Simulation summary

Hf2Zr3N4 [P-3m1]; DFT (r2SCAN); a: 3.229 angstrom; unit cell dimension c: 13.19 angstrom; ρ_calc: 9.572 g cm⁻³; avg. NN distance rNN: 2.271 angstrom; smallest interatomic separation: 2.239 angstrom